First-principles data

- GaAlIn3BAs6 (Cm): LDA (remark: doubtful: it includes the strain energy of another functional's geometry) formation enthalpy -0.1 eV/atom
- Sn2La4Ca2AsN (I4/mmm): MS0 theoretical band-gap energy 0.0 eV
- GaAl5As6 (C222), on the lattice of GaAl5P6: r2SCAN mean distance to the closest neighbouring atom 2.370 Å, average distance from the As site to its 4 nearest neighbors 2.371 Å
- TaSn3S5Te3 (Pm): rVV10 formation enthalpy -0.4 eV/atom
- ZrHf3S5Te3 (P3m1): MACE-MPA-0 (machine-learned potential) (remark: doubtful: it includes the strain energy of another functional's geometry) formation enthalpy -1.3 eV/atom
- OsKCsO4 (I-4): r2SCAN+D3(BJ) (remark: without LO-TO splitting) highest phonon wavenumber at q = 0 (without LO–TO splitting) 897 cm⁻¹
- InCa3O (Pm-3m): SevenNet-0 (machine-learned potential) shear modulus (VRH average) 30.19 GPa, modulus of elasticity (Hill average) 75.78 GPa, C11 82.48 GPa, C12 36.06 GPa, C44 36.00 GPa, Poisson's ratio νH in the Hill approximation 0.255
- GaTaO4 (I41md): PBEsol compression modulus 222 GPa
- Ir2Ti (Cmmm): vdW-DF cell volume per atom 15 Å^3/atom
- Al2CuRu3 (P4/mmm): HSE06 lowest zone-center optical phonon frequency (negative if imaginary) 114.4 cm⁻¹
- Zr5NbC6 (P-3m1), on the lattice of NbTi5C6: HSE06 density of states N(E) averaged over approximately EF ± 0.4 eV 0.158 states/eV per atom
- AlInSe2Te (Cm): HSE06+D3(BJ) theoretical band-gap energy 0.0 eV
- Ag5YBa2S6 (C2/m), +1% biaxial strain in the (010) plane: r2SCAN lowest zone-center optical phonon frequency (negative if imaginary) 31.87 cm⁻¹
- Cd3BeSeTe3 (Cm): PET-OMAD-S (machine-learned potential) (remark: without LO-TO splitting) highest phonon wavenumber at q = 0 (without LO–TO splitting) 429 cm⁻¹
- PdCoMn4Mo6 (I4/mmm), on the lattice of V6Mn4CoPd: PBEsol magnetic moment per atom 0.1 μB per atom
- MgAs2O6 (P-31m): SevenNet-l3i5 (machine-learned potential) cell volume per atom 10 Å^3/atom
- Ba5Se4Te (Immm): PET-OMat-S (machine-learned potential) (remark: without LO-TO splitting) highest phonon wavenumber at q = 0 (without LO–TO splitting) 142 cm⁻¹
- SnSi5 (P2/m): LDA Debye temperature from elastic constants 457.1 K
- AgNaH3 (I4/mmm): PBEsol density of states N(E) averaged over approximately EF ± 0.2 eV 0.112 states/eV per atom, shear modulus (VRH average) 29.43 GPa, modulus of elasticity (Hill average) 76.54 GPa, C11 101.9 GPa, C12 47.98 GPa, C13 41.64 GPa
- Pt3Al (I4/mcm): HSE06 cell volume per atom 15 Å^3/atom
- ScYOSe2 (P4/nmm): MACE-MPA-0 (machine-learned potential) cell volume per atom 21 Å^3/atom
- HfZrS2Se2 (Cm), +3% uniaxial strain along [010]: rev-vdW-DF2 ΔE vs. the undeformed cell 7.285 meV per atom, σ (uniaxial, tension positive) 3.294 GPa
- Ti2HfPb3O9 (P4mm): PBEsol theoretical direct band gap 2.042 eV
- Ni2P (dinickel phosphide) (Fm-3m): LDA formation enthalpy -0.6 eV/atom [experiment: Ni2P (P-62m): formation enthalpy = -44 kcal/mol, or -0.636 eV/atom (298 K)]